DFT results

1. FeCo2NiPd (P1): MS1 (remark: doubtful: the cells may be in different spin or electronic states, so their differences needn't come from the stated change) average DOS within approximately ±0.4 eV of the Fermi level 0.760 states/eV per atom, spin polarization P close to the Fermi level -61.25 %, maximum local spin moment 2.862 μ_B